{"compound": "wurtzite GaN", "system": "S–vacancy complex (S_{N}–Va_{Ga}), charge -1, spin 1/2, about C1 symmetry, nucleus: Ga with 3 N at 1.92 to 1.94 Å and 1 S at 2.27 Å, 5.27 Å from the atom with the most spin", "method": "HSE", "remark": "the isotropic part lacks core polarization", "⁶⁹Ga isotropic hyperfine coupling [MHz]": 11.6, "b(⁶⁹Ga) (axial hf term, A∥ = a + 2b) [MHz]": 2.67}